Simulation summary

r2SCAN with HSE06 band edges gives Si at an interstitial site (Siᵢ) in rutile (titania) (in the growth regime where the defect forms most readily) (remark: further charges may be stable) a formation energy E_f of the defect with charge +4 for a Fermi level at the top of the valence band of -10.85 eV and a formation energy E_f of the defect with charge +3 for a Fermi level at the top of the valence band of -7.59 eV.
r2SCAN with HSE06 band edges gives Mn substituting for Sc (MnSc) in Sr₂BiScO₆ (P2₁/c) (in the growth regime where the defect forms most readily) (remark: further charges may be stable) a formation energy E_f of the defect with charge +1 for a Fermi level at the top of the valence band of -0.94 eV and a formation energy E_f of the defect with charge 0 for a Fermi level at the top of the valence band of 1.43 eV.
r2SCAN with HSE06 band edges predicts that F on O's site in MgCd7O8 (P3m1) (site 1b at 1/3 2/3 0.89, in the growth that favours it most) (remark: further charges may be stable; Its formation energy is below zero at every Fermi level, so either the crystal takes up this defect in bulk, or a competing phase that would limit it isn't listed) has a formation energy E_f of the defect with charge 0 for a Fermi level at the top of the valence band of -0.29 eV.
r2SCAN with HSE06 band edges predicts that a Ga interstitial (Gaᵢ) in In₃GaO₆ (Ia3̄) (in the growth regime where the defect forms most readily) (remark: further charges may be stable) has a formation energy E_f of the defect with charge +2 for a Fermi level at the top of the valence band of -2.08 eV and a formation energy E_f of the defect with charge +1 for a Fermi level at the top of the valence band of 0.57 eV.
r2SCAN with HSE06 band edges predicts that Gd substituting for Cu (GdCu) in chalcopyrite copper aluminum sulfide (in the growth regime where the defect forms most readily) has a formation energy E_f of the defect with charge +2 for a Fermi level at the top of the valence band of 0.23 eV.
r2SCAN with HSE06 band edges predicts that Mn on Zn's site in AgZn3InS5 (P1) (site 1a at 0.5 0.94 0.79, in the growth that favours it most) has a formation energy E_f of the defect with charge +1 for a Fermi level at the top of the valence band of -0.31 eV and a formation energy E_f of the defect with charge 0 for a Fermi level at the top of the valence band of 0.04 eV.
r2SCAN with HSE06 band edges predicts that F substituting for O (FO) in tungstic oxide (P2₁/c) (4e site, x = 0.04, y = 0.54, z = 0.28, in the growth limit that most favours the defect) (remark: further charges may be stable) has a formation energy E_f of the defect with charge 0 for a Fermi level at the top of the valence band of 0.03 eV.
r2SCAN with HSE06 band edges gives N substituting for O (NO) in YZnAsO (P4/nmm) (in the growth regime where the defect forms most readily) a formation energy E_f of the defect with charge 0 for a Fermi level at the top of the valence band of 1.30 eV.
r2SCAN with HSE06 band edges predicts that interstitial O in Sr3Ga4O9 (P-1) (in the growth that favours it most) (remark: further charges may be stable) has a formation energy E_f of the defect with charge +2 for a Fermi level at the top of the valence band of 0.55 eV and a formation energy E_f of the defect with charge +1 for a Fermi level at the top of the valence band of 0.53 eV.
r2SCAN with HSE06 band edges gives interstitial N in Sr3BN3 (P4/mmm) (in the growth that favours it most) a formation energy E_f of the defect with charge +1 for a Fermi level at the top of the valence band of 0.72 eV.
r2SCAN with HSE06 band edges gives Mn on Sc's site in Sc2WO6 (P42/mnm) (in the growth that favours it most) (remark: further charges may be stable) a formation energy E_f of the defect with charge 0 for a Fermi level at the top of the valence band of 0.39 eV.
r2SCAN with HSE06 band edges predicts that Nb on Mo's site in Na2LuMoO4(PO4) (Ibca) (in the growth that favours it most) has a formation energy E_f of the defect with charge +2 for a Fermi level at the top of the valence band of -0.76 eV, a formation energy E_f of the defect with charge 0 for a Fermi level at the top of the valence band of 2.00 eV and a formation energy E_f of the defect with charge -1 for a Fermi level at the top of the valence band of 4.10 eV.